First-principles data

1. hafnium zirconium indium nitride (HfZr2InN) in P4/mmm: r²SCAN ΔEf -0.93 eV per atom
2. lanthanum nickel rhodium phosphide (La2NiRh4P3) in P-4m2: r²SCAN n(La 5d) per atom summed over filled states 2.2, La 5d-band center vs. EF (occupied states) -3.04 eV, n(La 4f) per atom summed over filled states 0.2, La 4f-band center vs. EF (occupied states) -2.27 eV, n(Ni 3d) per atom summed over filled states 8.8, Ni 3d-band center vs. EF (occupied states) -1.94 eV
3. Li3CeSc2Te6 in C2/m: r²SCAN+rVV10 ⟨V_Bader⟩(Li) 4.2 Å³, ⟨V_Bader⟩(Ce) 21.9 Å³, ⟨V_Bader⟩(Sc) 12.0 Å³, ⟨V_Bader⟩(Te) 45.1 Å³
4. strontium actinium gallium sulfide (SrAcGaS4) in P21/m: r²SCAN+rVV10 electron DOS effective mass 0.62 mₑ, conduction band effective density of states Nc at 300 K 1.2e+19 cm⁻³, splitting between the lowest and second-lowest conduction bands 1.03 eV, valence-band hole effective mass 0.65 mₑ, hole DOS effective mass 1.5 mₑ, Nv at 300 K 4.5e+19 cm⁻³